1. Ag7Cu [P4/mmm], B_i^{×} defect, Cu-rich limit, 32-atom supercell: MACE-MPA-0 (machine-learned potential) defect formation energy 1.50 eV